Calculated properties

Formula & System & Theory & Remark & Result \\
\hline
F + Ru system (two neutral atoms in free space) & lowest unrestricted SCF solution located & scalar-relativistic r2SCAN & - & expectation value of S² (0.5 Å apart) 3.76; expectation value of S² (0.6 Å apart) 0.81; expectation value of S² (0.7 Å apart) 0.78; expectation value of S² (0.8 Å apart) 0.77; expectation value of S² (0.9 Å apart) 0.76; expectation value of S² (1 Å apart) 0.75 \\
low-density amorphous InGaZnO4 (5.24 g/cm³) & O atom (of a hydroxyl; neighbours Ga at 1.89 Å (which has 4 O), Zn at 1.97 Å (4 O); H at 0.966 Å; 0.97 Å from the defect) at an O vacancy holding two H (charge +2; as one H on metal and a hydroxyl; the missing O was bonded to 2 Ga and 1 Zn; nearest metals Ga at 1.7 Å, Ga at 1.9 Å, In at 4.0 Å, Ga at 4.0 Å and Zn at 4.2 Å) & HSE06 ΔSCF on r2SCAN geometries & a learned potential made the glass; without the cell's charged background, about 0.2 eV higher per unit of positive charge & core-level O 1s binding-energy shift (relative to its element's mean in the defect-free film) 2.37 eV \\
interstitial fluorine just below the Al/Co-terminated (110) surface of CoAl & 1.5 F atoms/nm², lowest-energy site within 2.15 Å below the surface & rev-vdW-DF2 & - & largest displacement of a host atom 0.57 Å; strain energy of the host lattice 1.61 eV \\
amorphous Si3N4 surface with 4.3 NH2 nm⁻² and 4.3 NH nm⁻² & MoO2Cl2 adsorbed on a full inhibitor layer of benzotriazole (bound by benzotriazole + NH2* → C6H4N3* + NH3; 3.4 per nm²), less one molecule per cell,, surface cell area 1.16 nm², p = 10 Pa & transition-state theory on rev-vdW-DF2//r2SCAN+rVV10 & not checked against measurements; one patch of a glass that a learned potential made; the slab has a lower form; with estimated vibrations & log10 of the equilibrium fractional coverage by the intact molecule, ignoring reactions (400 °C) -6.7 \\
β-Ga2O3 (C2/m) containing F_O defects at 9.5×10²⁰ cm⁻³ (1.67% of all O sites) & periodically repeated neutral dopants, site with 3 Ga neighbors (1 tetrahedrally coordinated), r2SCAN lattice constants of the pristine host, site symmetry m, no SOC & LAK on r2SCAN geometries & not checked against measurements; another form is close in energy, and other methods may prefer it & Fermi level above the conduction band edge 1.016 eV \\
amorphous In-Ga-Zn oxide (In:Ga:Zn = 10:1:1) & In atom (bonded to 5 O; 3.83 Å from the defect) at an O vacancy holding one H (charge +1; as H on metal; the missing O was bonded to 2 In and 1 Ga; nearest metals Ga at 2.0 Å, In at 2.4 Å, In at 2.7 Å, In at 3.1 Å and In at 3.3 Å) & r²SCAN & such values missed their lab check, which had only other elements; a learned potential made the glass; the sign means little, as η is near 1 & quadrupole coupling C_Q of ¹¹⁵In -88 MHz; field-gradient asymmetry η 0.94 \\
amorphous In-Ga-Zn-O (In:Ga:Zn = 5:1:3) & O atom (neighbours Ga at 1.86 Å (which has 4 O), Zn at 1.96 Å (4 O), In at 2.22 Å (6 O), In at 2.41 Å (6 O)), non-defective cell, melt-quench realization 4 & r²SCAN & not checked against measurements; a learned potential made the glass & initial-state O 1s binding-energy shift (relative to its element's mean in the defect-free film) 0.02 eV \\
the gas-phase dissociative electron attachment e⁻ + PH2Et → PHEt + H⁻ & - & r2SCAN-D4//ωB97X-D3(BJ) & not checked against measurements & thermochemical threshold energy at 0 K 2.63 eV \\
a-SiO2 (free OH termination) + 0.7 HF(ads)/nm² in a rearranged geometry & 1.45 nm² surface cell & r2SCAN+rVV10 & a rebuilt layer, which a real surface needn't reach; one patch of a glass that a learned potential made & shift of the vacuum level from the unmodified surface (against the potential deep in the slab) 0.44 eV \\
gaseous BMe3(NMe3) & name: trimethyl(trimethylamine)boron & ωB97X-D3(BJ) & - & zero-point energy 6.585 eV \\
amorphous In-Ga-Zn-O (In:Ga:Zn = 4:1:1) & O atom (bonded to 3 In; 3.60 Å from the defect) at an O vacancy (charge +2; the missing O was bonded to 3 In and 1 Zn; nearest metals In at 2.3 Å, In at 2.4 Å, In at 2.4 Å, Zn at 2.7 Å and Ga at 3.6 Å) & LAK on r2SCAN geometries & such values missed their lab check; a learned potential made the glass; includes a lasting rearrangement of the glass & quadrupole coupling C_Q of ¹⁷O 4.96 MHz \\
O vacancy near the interface of HfO2 on SiO2 on Si(110) & 0.3 Å into the amorphous SiO2 from interface 1, the upper (110) face of Si against SiO2, total charge 0, reaction: Si-Si + H2 → Si-H + H-Si & r2SCAN + harmonic transition-state theory & one path at one site in one model; only H's modes are counted; no tunnelling; not checked against measurements & kinetic isotope effect on the forward rate, hydrogen over deuterium (at 125 °C) 1.5; kinetic isotope effect on the forward rate, hydrogen over deuterium (at 400 °C) 1.6; kinetic isotope effect on the reverse rate, hydrogen over deuterium (at 125 °C) 1.7; kinetic isotope effect on the reverse rate, hydrogen over deuterium (at 400 °C) 1.4 \\